1. Ga$_4$Sn in I4/mmm, tetragonal: DFT (r2SCAN) E$_{form}$ 0.13 eV per atom
2. Mn$_4$SnO$_8$ in C2/m, monoclinic: r2SCAN+U electron effective mass 2.30 m0
3. AgBi$_2$Se$_3$F in P2$_1$/m, monoclinic: DFT (r2SCAN) energy separation between the two highest valence bands 0.11 eV
4. MgPt$_9$Al$_2$ in P4/mmm, tetragonal: DFT (r2SCAN) DOS(E$_F$) (with SOC) 0.75 per eV per atom, cohesive energy including spin-orbit coupling 5.26 eV per atom